When a polar Pca2_1 ZrO₂(001) slab between the (110) faces of two molybdenum electrodes shorted together (8 cation planes thick, bcc Mo strained to fit the film, abrupt single-domain model, polarization counted from cubic fluorite, with 1/2 N added for each outermost cation at its top interface, polarized toward the top interface, at the interface that the polarization points away from) is calculated with r2SCAN+rVV10 (remark: not checked against measurements), the O(film)–Mo(electrode) contacts per unit interface area is 18.8 per nm², the min. contact length (film O to electrode Mo) is 2.07 Å, the ⟨d⟩ of O(film)–Mo(electrode) contacts is 2.18 Å, the Zr(film)–Mo(electrode) contacts per unit interface area is 27.5 per nm², the min. contact length (film Zr to electrode Mo) is 2.92 Å and the ⟨d⟩ of Zr(film)–Mo(electrode) contacts is 3.43 Å.